Calculated properties

r2SCAN+rVV10 gives neutral Vac_Al in tetragonal ZnAl2Te4 in I-4, no. 82 a change in net magnetic moment per vacancy of 1 μB.
r²SCAN predicts that a (105)-oriented surface of tetragonal Fe2Co3 in I4/mmm, no. 139 (remark: on (105), nearest to Co) has a r2SCAN H2O* dissociation barrier of 0.66 eV, a ΔE‡_diss from H2O(g) (r²SCAN) of 0.14 eV and a transition-state energy ETS for dissociative adsorption of H2O (r²SCAN) of 0.143 eV.
r²SCAN predicts that orthorhombic Ta3GaSi in Pmc21, no. 26 has an average volume per atom of 16.0 A^3/atom.
r²SCAN predicts that Cu3VTeS3 in R3m has a D_calc of 4.64 g cm⁻³, an E_compound − E_competing phases of -3 meV per atom and a cohesive energy of the solid of 4.05 eV atom⁻¹.
r²SCAN predicts that monoclinic Al(SO4)(OH) in C2/c, no. 15 has a D_calc of 3.03 g cm⁻³, an E_compound − E_competing phases of -18 meV per atom and a cohesive energy of the solid of 4.88 eV atom⁻¹.
r2SCAN+rVV10 predicts that trigonal In3Te4 in P-3m1, no. 164 has an area-normalized exfoliation energy of 16.3 meV/Å².
r²SCAN predicts that tetragonal UMg2Rh5 in I4/mmm, no. 139 has a maximum local moment m_max of 0.21 μB, a saturation magnetisation μ_0M_s of 0.02 T and an absolute spin polarisation at the Fermi level of 10 %.
r2SCAN+rVV10 gives Cu2HgSnSe4 in I-4 (face: (0 0 1)) a ⟨γ⟩_Wulff of 0.51 J m-2, an area fraction of the dominant facet family in the Wulff shape of 39 %, a flatness of the equilibrium crystal habit of 1, an elongation of the Wulff polyhedron of 1.05, a sphericity Ψ of the equilibrium particle shape of 0.96 and a formation energy of a 5-nanometer particle of -0.219 eV atom⁻¹.
the study of a defect (r2SCAN, along one configuration coordinate) gives Pt_Ti in tetragonal BaSr3Ti4O12 in I4mm, no. 107 a full width at half-maximum (FWHM) of the defect-related PL band at 300 K of 0.54 eV and a HR factor of the defect of 7.7.
HSE06+D3 predicts that tetragonal CuMg2GaSe4 in I-42m, no. 121 has a net magnetization of 0.00 μB/atom.
r2SCAN+rVV10 gives trigonal PbTe2 in P-3m1, no. 164 a D_calc of 7.80 g cm⁻³, an E_compound − E_competing phases of 218 meV per atom, a cohesive energy of the solid of 2.79 eV atom⁻¹ and a N(EF) of 0.70 per eV per atom.
r2SCAN+rVV10 gives orthorhombic Sc3InS in Pnma, no. 62 an E_f of -1.08 eV atom⁻¹.